Simulation summary

formula	space group	method	transverse sound velocity v$_t$ of the polycrystalline aggregate [km/s]	Debye temperature from elastic constants [K]	experiment
Fe7Ni	R-3m	DFT-PBEsol	3.272	488.3	-
tetragonal Pd$_2$Si	No. 129	DFT-PBEsol	2.529	349.0	Pd2Si (P-62m): Debye temperature = 337 K (calorimetric, low-temperature specific heat)
tetragonal Al$_3$GaIn$_2$P$_6$	No. 115	DFT-PBEsol	3.389	401.7	-
tetragonal ordered AlP$_{0.25}$As$_{0.75}$	No. 115	DFT-PBEsol	3.475	409.2	-
monoclinic Hg$_2$MgTeSSe	No. 4	DFT-r2SCAN	1.525	166.3	-
monoclinic BiRuSe	No. 14	DFT-PBEsol	2.654	319.5	-
monoclinic Ag$_2$IrRuLa$_4$	No. 6	PET-OMat-S (machine-learned potential)	1.369	153.0	-
trigonal ordered In$_{0.5}$Al$_{0.5}$N	No. 156	DFT-PBEsol	3.715	527.1	-